Calculated properties

formula  space group  case  theory  remark  result
rutile GeO2  P42/mnm  Tc on Ge's site, charge 0, spin 3/2, about D2h symmetry, nucleus: Ge with 6 O at 1.88 to 1.90 Å, 3.45 Å from the atom with the most spin, mean of 4 alike  r2SCAN on HSE06 geometries  -  ⁷³Ge NQCC (eQV_zz/h) 14.6 MHz; site spin magnetisation (Voronoi-cell integration) 0.004 electrons
Si (silicon)  No. 227  substitutional Se on the Si site at the interstitial-type Frank partial dislocation, Burgers vector 1/3⟨111⟩, line along ⟨110⟩, fault plane (111), core structure: 5/7 ring, with every atom fourfold, one defect per 15.4 Å of line  dielectric-dependent r2SCAN hybrid on r2SCAN geometries  the same calculation in r2SCAN missed its lab check  binding energy to the dislocation (positive = attractive) for a mid-gap Fermi level, charge state 0 at the core and +1 in the bulk 1.37 eV